When a free-standing Hf0.5Zr0.5O2 slab (parent phase: tetragonal P42/nmc, orientation: (110), cation layers: 6) (indexed on a 3.6 × 3.6 × 5.2 Å cell, Hf and Zr in alternate planes, 2×1 cell, bare, held to its symmetry) is calculated with r²SCAN+rVV10 (remark: not checked against measurements; keeps its phase only while its symmetry is held), the interlayer spacing between cation layers 1 and 2 (numbered from the surface, averaged over both faces) is 2.593 Å, the interlayer spacing between cation layers 2 and 3 (numbered from the surface, averaged over both faces) is 2.559 Å and the interlayer spacing between cation layers 3 and 4 (numbered from the surface, averaged over both faces) is 2.548 Å. We ran r²SCAN+rVV10 on a free-standing (101) film of 8 cation layers cut from polar orthorhombic (Pca21) ZrO2 (polar axis c, 1×2 cell, with 1 × (O²⁻ added on the positive face and O²⁻ taken off on the negative face) per 74 Å² cell) (remark: not checked against measurements) and found that its cation-plane spacing d(1–2), numbered inwards from the face at the positive end of the polarisation is 1.475 Å, its cation-plane spacing d(2–3), numbered inwards from the face at the positive end of the polarisation is 1.968 Å, its cation-plane spacing d(3–4), numbered inwards from the face at the positive end of the polarisation is 1.788 Å, its cation-plane spacing d(4–5), numbered inwards from the face at the positive end of the polarisation is 1.836 Å, its cation-plane spacing d(5–6), numbered inwards from the face at the positive end of the polarisation is 1.819 Å and its cation-plane spacing d(6–7), numbered inwards from the face at the positive end of the polarisation is 1.897 Å.